First-principles data

crystal  symmetry  functional  result  measured
C1 Ga2 Ti6  P4/mmm  DFT-r2SCAN  mean atomic volume 15.1 Å3/atom  -
γ′-trinickel aluminide  -  EAM (force field)  softest optical mode frequency at q = 0 (negative if unstable) 215.7 cm^-1  -
tellurium dioxide  Pmc21  B3LYP  computed bandgap energy 5.01 eV  TeO2 (amorphous): optical gap = 3.44 eV
aluminum monoxycarbide  R-3m  DFT-r2SCAN  mean atomic volume 9.9 Å3/atom  -